r2SCAN+rVV10 predicts that the reaction O-[C3H9Si]* + Zr(NMe2)4 → O-Zr(NMe2)3* + [C3H9Si]NMe2 (Zr(NMe2)4 = tetrakis(dimethylamido)zirconium) at a full inhibitor layer of (dimethylamino)trimethylsilane (bound by SiMe3(NMe2) + H* → SiC3H9* + C2H7N; 3.0 per nm²) on hydroxylated m-ZrO<sub>2</sub>(-111) with 4.5 × 10¹⁴ bridging OH/cm² (simulation cell cross-section 1.33 nm²) (remark: not checked against measurements) has a reaction energy before product desorption, relative to the separated reactants of 1.93 eV and an overall energy change of reaction from isolated reactants to isolated products of -0.05 eV. HSE06 predicts that substitutional Fe on the W site with an adjacent H adatom in freestanding single-layer 2H-WS<sub>2</sub> (remark: may be a broken-symmetry spin state; such sites, shapes and spins missed their lab check) has a net magnetic moment from spin at q = +1 of 2 μ_B. LAK on r2SCAN geometries predicts that an In atom (bonded to 5 O; 3.67 Å from the defect) at an O vacancy (charge +2; the missing O was bonded to 4 In; nearest metals In at 2.2 Å, In at 2.5 Å, In at 2.9 Å, In at 3.0 Å and In at 3.6 Å) in amorphous In2O3 (remark: such values missed their lab check, which had only other elements; a learned potential made the glass) has a ¹¹⁵In C_Q of -136 MHz. r2SCAN+rVV10 gives wurtzite GaN with Mg on 16.7% of the cation sites and Zr on 16.7% of the cation sites ((0001) film at -2% biaxial strain, one quasi-random Ga32Mg8Zr8N48 cell, single domain) (remark: not checked against measurements) a piezoelectric stress coefficient e<sub>33</sub> of 1.26 C/m², a piezoelectric stress coefficient e<sub>31</sub> of -0.64 C/m², a piezoelectric stress coefficient e<sub>15</sub> of -0.43 C/m² and an effective e<sub>31</sub> of a clamped film of -1.16 C/m². binary-encounter-Bethe (BEB) theory on Hartree-Fock orbitals with an ωB97M-V threshold gives gaseous Ge(SH)4 (name: tetrakis(sulfanyl)germane) (remark: not checked against measurements) a σ<sub>max</sub> (total electron-impact ionization) of 18.3 Å² and a peak position of the electron-impact ionization cross section of 62 eV. harmonic transition-state theory on optB88-vdW//rev-vdW-DF2 predicts that the reaction [CH3][N]1[Si]2[N]([CH3])[C]12[CH3]* → cyclo[C(CH3)N(CH3)SiN(CH3)]* on Ir(111) (remark: the same calculation in rev-vdW-DF2 missed its lab check on barriers; an earlier saddle may be higher; further bonds break past the saddle) has a base-10 logarithm of the forward reaction rate constant in s⁻¹ at 200 °C of -2.0, a base-10 logarithm of the forward reaction rate constant in s⁻¹ at 300 °C of -0.1, a base-10 logarithm of the forward reaction rate constant in s⁻¹ at 400 °C of 1.2 and a 300 °C reverse rate constant, log10(k/s⁻¹) of 8.0. transition-state theory on optB88-vdW//r2SCAN+rVV10 gives the reaction MoO2Cl2 → MoOCl2* + O* at a full inhibitor layer of 1-hexyne (bound by BuCCH → C6H9* + ½ H2; 5.9 per nm²), less one molecule per cell, on pristine Mo(110) (1.54 nm² supercell, gas pressure 10 Pa) (remark: not checked against measurements; from a constrained structure, not a true saddle; other bonds change too; the top may be a constrained point on the way into the layer; with estimated vibrations) an Arrhenius activation energy of the reaction from the adsorbed state at 400 °C of 0.28 eV, a lg(k/s⁻¹) for the reaction starting from the adsorbed state, 400 °C of 10.0, a log10 of the backward rate constant (s⁻¹) at 400 °C of -7.1 and a log10 of the fraction of impinging molecules that react at 400 °C of -2.0. CCSD(T) with measured sublimation enthalpies and rev-vdW-DF2's formation energy of the solid predicts that the reaction of MoO<sub>2</sub>Cl<sub>2</sub>(g) with 2 SiCl<sub>4</sub>(g) and 7 H<sub>2</sub>(g) to give MoSi<sub>2</sub>(s), 10 HCl(g) and 2 H<sub>2</sub>O(g) has an enthalpy change of the reaction at 298 K of 3.59 eV. rev-vdW-DF2 predicts that substitutional Al at a site 4.6 Å below the Ru(10-10) surface has a height of Al relative to the top atomic plane of the clean surface of -4.60 Å, an Al off-centering distance of 0.01 Å, a distance between Al and the closest Ru atom of 2.66 Å, a Bader charge on Al of 1.84 e and a largest atomic displacement in the host lattice of 0.03 Å. r2SCAN on r2SCAN+rVV10 geometries gives an F atom (bonded to C, and to Ti of the surface) of intact adsorbed hexafluoroacetylacetone (enol) on bare (001) surface of C54-TiSi<sub>2</sub> (θ = 0.64 nm⁻²) (remark: the thin slab distorts; the surface is metastable, as it has a lower form) a ground-state Bader charge of F of -0.69 e, a F Bader charge (core-hole state, incl. hole charge) of 0.00 e and a screening electrons gained by the adsorbate with the core hole (Bader count, which overstates charge transfer) of 0.39. r2SCAN ΔSCF on r2SCAN+rVV10 geometries gives a Hf atom (in C4H15HfN4; bonded to 3 N, and to 2 N of the surface) of the adsorbed product of the step N-Hf(NMe2)3* + N2H4 → N-Hf(NMe2)2(NHNH2)* + HNMe2 (earlier: Hf(NMe2)4 binds at N-H and loses NMe2 as HNMe2) on β-Si3N4(0001) with 6.0 NH2 and 6.0 NH per nm² (coverage 0.67 per nm²) (remark: its lab check passed, but had no case like this; its calibration, in a metal, may not carry over; the product may have lower forms; less sure for a transition metal in a compound) a Hf 4f7/2 core-electron binding energy (CEBE) from the adsorbate-free substrate's vacuum level on a scale anchored to one measured line of 19.08 eV. r2SCAN gives Mg-doped Σ7 (321)[-111] symmetric tilt grain boundary in fcc Cu (Cu substitutional site, 0.5 Å off the boundary plane, 1 solute/0.96 nm²) (remark: this method missed its lab check) a dopant or impurity segregation energy, bulk Cu substitutional site as zero (negative if trapped) of -0.31 eV. r2SCAN predicts that Ti on Ru's site at the top of the slip by [001] on (110) in cubic RuAl (space group Pm-3m, cubic) (remark: not checked against measurements; the reference site may not be converged; this method probably overstates the magnetism; the straight path's top, though a path that relaxes sideways is lower) has a segregation energy at the site closest to the fault plane (negative = bound) of 0.008 eV and a segregation energy at the lowest-energy site near the fault (negative = bound) of -0.105 eV. r2SCAN gives an In atom (bonded to 4 O and 1 H; to 4 O without the defect; 2.18 Å from the defect) at interstitial H (charge -1; as H on metal; nearest metals In at 1.8 Å, In at 2.2 Å, Zn at 2.4 Å, In at 2.5 Å and In at 3.1 Å) in amorphous In-Ga-Zn oxide (In:Ga:Zn = 4:2:3) (remark: such values missed their lab check, which had only other elements; a learned potential made the glass; usually not the lowest form at this charge) a ¹¹⁵In C_Q of 141 MHz and a quadrupolar asymmetry parameter η<sub>Q</sub> of 0.64. scalar-relativistic Hartree-Fock gives a pair of neutral P and S atoms in vacuum (pair energy minus the sum of the isolated-atom energies, lowest state found) (remark: not checked against measurements) an interaction energy at a separation of 0.9 Å of 103.8 eV, an interaction energy at a separation of 1 Å of 69.72 eV, an interaction energy at a separation of 1.1 Å of 44.92 eV, an interaction energy at a separation of 1.2 Å of 27.35 eV, an interaction energy at a separation of 1.3 Å of 15.53 eV and an interaction energy at a separation of 1.4 Å of 7.904 eV. transition-state theory on r2SCAN+rVV10 predicts that the reaction Si-CH3 + HF → Si-F + CH4 of one molecule with one Si-CH3 bond in OSG (SiCOH) with one methyl group per three Si atoms (modeled as Si<sub>30</sub>C<sub>10</sub>O<sub>55</sub>H<sub>30</sub>) (1.84 Å bond selected for a low-energy activated complex, first shell of 3 O and 1 C for the attacked Si, 3 H and 1 Si for the leaving C, Si–C–neighbor angles 110°, 111°, 112°) (remark: not checked against measurements; the glass is a bond-switching model; may be several orders of magnitude too high; no tunnelling or back reaction) has a log₁₀ of the elementary-step rate constant in s⁻¹ once the molecule has reached the bond, at 25 °C of -14.1 and a decadic logarithm of the rate in s⁻¹, normalised per bond, with the dissolved molecules in equilibrium with 1 bar of gas at 25 °C of -14.6. r2SCAN predicts that an O atom (bonded to 2 In and 2 Zn; 2.96 Å from the defect) at interstitial H (charge +1; as a hydroxyl; nearest metals Zn at 2.4 Å, In at 2.8 Å, Zn at 2.8 Å, Zn at 2.8 Å and In at 2.9 Å) in amorphous In-Zn oxide (In:Zn = 1:5) (remark: not checked against measurements; a learned potential made the glass; includes a lasting rearrangement of the glass; without the cell's charged background, about 0.2 eV higher per unit of positive charge; with the core hole its sign may differ) has an O 1s BE shift (initial state only) vs. mean O BE of the defect-free film of -0.14 eV and an initial-state chemical shift of the O 1s XPS binding energy from the same atom's defect-free value of 0.09 eV. PBEsol gives one adsorbed Rh atom at a B-type step (triangular microfacet) of Rh(111) with an alternating Rh–Ag step edge (remark: the same calculation in r2SCAN+rVV10 missed its lab check on metal adatoms; the adatom is metastable, as it's lower once it enters or rearranges the surface; the added element's arrangement is assumed) an adsorption energy at the step foot, relative to the free atom (negative = bound) of -5.857 eV. ωB97M-V/SMD//B3LYP-D4 with 12 explicit outer waters plus a DLPNO-CCSD(T) correction found without them gives the aqueous equilibrium [TaF(OH)4(H2O)] ⇌ [TaF(OH)5]⁻ + H⁺ (remark: the same calculation in ωB97M-V/SMD missed its lab check; the method's mean absolute error on like measurements is 1.9 log units) a −log K<sub>a</sub> at 25 °C of 7.1. DD-r2SCAN predicts that a nitrogen–tin defect pair (NO–SnIn) in monoclinic InGaZnO<sub>4</sub> (space group P2/m, monoclinic) (ordered cation distribution, stable (not metastable) configuration for each charge state) (remark: the pair may not be bound; the supercell may bias an open shell's anisotropy; not checked against measurements) has a dE_f/dε_∥ ((001) biaxial strain, tension positive, charge state +1, E<sub>F</sub> = E<sub>VBM</sub>) of 99 meV/% and a slope of defect formation energy vs. tensile strain, uniaxial stress along [100], charge +1, Fermi level at the valence band edge of 13 meV/%. PBEsol ΔSCF on r2SCAN+rVV10 geometries gives an O atom (in C5H11O2; bonded to H and C) of reacted tBuCOOH (turned into C5H11O2 (with H from the slab, on Si)) on Si<sub>0.5</sub>Ge<sub>0.5</sub>(100)-2×1 with 1 ML of H (one on every dimer atom) (θ = 0.82 nm⁻²) (remark: one random arrangement of the alloy; other products may be lower) an O 1s core-electron binding energy (CEBE) from the adsorbate-free substrate's vacuum level on a scale anchored to one measured line of 537.41 eV. dielectric-dependent range-separated hybrid r2SCAN predicts that free-standing 2H-MoS<sub>2</sub> monolayer with an adsorbed Pt atom (remark: a charge is only barely stable) has a favoured charge state q for E<sub>F</sub> in the middle of the gap of 0.00 e, a highest stable charge state of 1 e and a minimum stable charge state of -1 e. DD-r2SCAN gives bismuth incorporated on the hafnium sublattice (BiHf) in tetragonal HfSiO<sub>4</sub> (space group I4<sub>1</sub>/amd, tetragonal) (lowest formation energy configuration for each q) (remark: the supercell may bias an open shell's anisotropy; not checked against measurements) a P<sub>min</sub> (q = 0), lowest principal value of the elastic dipole tensor P<sub>ij</sub> (P > 0 for expansion) of 10.9 eV, an intermediate principal elastic dipole component, charge 0 (sign convention: positive = expansive) of 10.9 eV and a largest principal value of the elastic dipole tensor in charge state 0 (positive for lattice expansion) of 12.9 eV. PBE0-D3(BJ) predicts that the gas-phase reaction Rh(hfac)(CO)2 + H2 → RhH(CO)2 + Hhfac (hfac: hexafluoroacetylacetonato) (remark: not checked against measurements) has an enthalpy of reaction at 298 K of 150.9 kJ/mol and an entropy change of the reaction at 298 K and 1 bar of 92 J/(mol K). PBEsol gives amorphous Al3Ni (melt-quenched) (remark: not fully relaxed; a learned potential made the glass) a typical Ni–Ni nearest-neighbor distance of 2.70 Å, a typical Ni–Al distance (closest Al to each Ni) of 2.37 Å and a typical Al–Al nearest-neighbor distance of 2.66 Å. ωB97X-D3(BJ) gives the gas-phase reaction Al(C<sub>2</sub>H<sub>5</sub>)<sub>3</sub> + HCOOH → Al(C<sub>2</sub>H<sub>5</sub>)<sub>2</sub>(HCOO) + C<sub>2</sub>H<sub>6</sub> a d(Al-C) for the reacting bond of reactant 1 of 1.96 Å, a Mayer bond index for the Al-C bond that reacts in the first reactant of 1.03, a Hirshfeld stockholder charge of the first reactant's aluminum atom of 0.57 e, a H–O bond length (reacting bond, second reactant) of 0.97 Å and a Mayer bond order of the reacting H-O bond in the second reactant of 0.95. CCSD(T)//ωB97X-D3(BJ) gives dissociative ionization of gaseous InCl<sub>2</sub>(OH<sub>2</sub>) into InCl(OH<sub>2</sub>) + Cl⁺ + 2 e⁻ by electron impact (remark: not checked against measurements) a thermochemical threshold at 0 K of 14.93 eV. r2SCAN predicts that an O atom (bonded to 2 In, 1 Ga and 1 Zn; 2.58 Å from the defect) at an O vacancy (charge 0; the missing O was bonded to 1 In, 1 Ga and 2 Zn; nearest metals Zn at 1.6 Å, In at 1.9 Å, Zn at 2.3 Å, Ga at 2.5 Å and Zn at 3.2 Å) in amorphous phase of In-Ga-Zn-O with 1:1:2 cation stoichiometry (remark: such values missed their lab check; a learned potential made the glass; it may ionize in a larger cell; includes a lasting rearrangement of the glass) has a C_Q(¹⁷O) of -3.20 MHz and a quadrupolar asymmetry parameter η<sub>Q</sub> of 0.59. r2SCAN predicts that a single interstitial Mg atom in a-SiO<sub>2</sub> (defect charge 0, energetically preferred site of each cell, arithmetic mean over cells) (remark: this method missed its lab check; a learned potential made the glass) has a nearest-neighbor distance of Mg of 1.83 Å. optB88-vdW//rev-vdW-DF2 gives the reaction Ni(tmeda)Cl2(g) + 5 SiH2I2(g) → NiSi2(s) + tmeda(g) + 1/2 SiCl4(g) + 5/2 SiI4(g) + 5 H2(g) (tmeda: tetramethylethylenediamine) (remark: this method missed its lab check, putting depositions too far uphill) an electronic energy of reaction of -1.93 eV, a Δ<sub>r</sub>G at 200 °C, p<sub>i</sub> = 1 bar for every gas of -3.41 eV, a Δ<sub>r</sub>G at 300 °C, p<sub>i</sub> = 1 bar for every gas of -3.67 eV and a Δ<sub>r</sub>G at 400 °C, p<sub>i</sub> = 1 bar for every gas of -3.94 eV. HSE06-D3(BJ)//r2SCAN+rVV10 predicts that the etch step (*Si)SiHCl2 + H2O(g) → *SiH + SiHCl2(OH)(g) (H2O breaking the last Si-Si back bond) on hydrogen-terminated silicon (111) with one Si-H bond per top-layer atom (supercell cross-section 1.15 nm²) (remark: r2SCAN+rVV10 missed its lab check on barriers) has an activation energy E<sub>a</sub> with respect to the adsorbed reactant state of 1.54 eV, a transition-state energy minus the sum of the isolated reactant energies of 1.35 eV, a transition-state energy relative to the adsorbed products of 2.06 eV and a maximum energy increase from any state to any later state along the reaction path, counting desorption of 1.54 eV. harmonic transition-state theory on rev-vdW-DF2 predicts that SiI<sub>2</sub>OCH(CH<sub>2</sub>N(CH<sub>3</sub>)<sub>2</sub>)(CH<sub>3</sub>)* → SiI<sub>2</sub>* + dmap* on the Ni/Si-terminated NiSi(111) surface (dmap: 1-dimethylamino-2-propoxide) (remark: this method missed its lab check on barriers) has a base-10 logarithm of the forward reaction rate constant in s⁻¹ at 200 °C of 6.7, a base-10 logarithm of the forward reaction rate constant in s⁻¹ at 300 °C of 7.7 and a base-10 logarithm of the forward reaction rate constant in s⁻¹ at 400 °C of 8.4.